Calculated properties

| Formula | Space group | Theory | Result |
|---|---|---|---|
| CdP2H4 | No. 122 | r2SCAN+rVV10 | net spin moment 0.00 μ_B/atom |
| Be4SbTe2I | No. 121 | r2SCAN+rVV10 | net spin moment 0.00 μ_B/atom |
| GaP (thickness 1 um, dopant conc. 1E+15 cm-3) | - | DFT-PBEsol | energy relative to the phase-separated binaries 0.0 meV/atom |
| CsGdO2 | No. 194 | DFT-r2SCAN | formation energy -2.81 eV/atom |
| GaSe, doped with 10^16.55 cm⁻³ Be, grown at 900 °C with anion share 1 | - | r2SCAN | log10 p (cm^-3) 16.12; log₁₀ of the concentration of compensating charges in cm⁻³ 14; log₁₀ of the solute saturation concentration in cm⁻³ 18.32; chemical potential excess over saturation -0.522 eV |
| KTh2PaAs4 | R-3m | DFT-r2SCAN | average volume per atom 29.2 Å³/atom |
| Ag2SeO4 | No. 227 | DFT-PBEsol | density 6.38 g/cm^3 |
| Sc2HfTe5 | C2/m | r2SCAN+rVV10 | average volume per atom 30.8 Å³/atom |